* α-AlF$_3$ in R$\bar{3}$c, #167, substitutional gallium on the aluminum site ($\mathrm{Ga_{Al}}$), on 1 of 8 sublattice sites: r2SCAN meta-GGA unit-cell parameter a 4.879 angstrom, cell length c 12.56 angstrom, mean distance between the dopant and its 6 nearest neighbours 1.879 angstrom, volume change per atom 0.922 %
* TaWS$_3$Te in P3m1, #156: r2SCAN+D3(BJ) unit-cell parameter a 3.335 angstrom, cell length c 12.64 angstrom